* rutile-type ZrO2 (space group P42/mnm), -0.75% biaxial strain in the (001) plane: HSE06@PBE calculated electronic band gap 5.6 eV; vs experiment: ZrO2 (phase not stated): band gap = 5.8 eV (gate oxide)
* ScGe<sub>2</sub>SbTe<sub>5</sub> (space group P3m1, #156): HSEsol calculated electronic band gap 0.7 eV